{"formula": "Rh(111) (clean surface)", "case": "MoF6 adsorbed, cell footprint 0.99 nm²", "xc": "optB88-vdW//r2SCAN+rVV10", "remark": "not checked against measurements; its electronic state is in doubt; r2SCAN+rVV10's magnetism here may be an artefact", "molecular adsorption energy (negative if bound) [eV]": -1.07}